Calculated properties

A substitutional Fe atom in elemental silicon-I (1 × 10²⁰ cm⁻³ defects in the -1 charge state, 1 unpaired electron each, excluding scattering by free carriers) was studied in r²SCAN + T-matrix and Boltzmann transport (remark: this method missed its lab check on dopants that give free carriers; leaves out scattering by the defect's spin or reorientation; rough, as its electronic state depends on the k-points), where its mean phonon-defect scattering rate (1 THz) equals 45 ns⁻¹, its mean phonon-defect scattering rate (1.5 THz) equals 1100 ns⁻¹, its mean phonon-defect scattering rate (2 THz) equals 120 ns⁻¹, its mean phonon-defect scattering rate (3 THz) equals 74 ns⁻¹, its mean phonon-defect scattering rate (4 THz) equals 130 ns⁻¹ and its mean phonon-defect scattering rate (6 THz) equals 110 ns⁻¹.